First-principles data

Q: What does DFT-PBEsol give for Fe4N4Na (I4/m, tetragonal)?
A: The magnetic moment is 0.00 μ_B/atom.

Q: What does DFT-r2SCAN give for FePSe (P2_1/c, monoclinic)?
A: The formation enthalpy is -0.39 eV per atom.

Q: What does DFT-r2SCAN give for Lu2O4Zn (P6_3/mmc, hexagonal)?
A: The volume is 13.3 Å³/atom.

Q: What does DFT-r2SCAN give for BBeO4Y (I-4, tetragonal)?
A: The elastic shear modulus is 92 GPa and the Young's modulus (Y) is 234 GPa.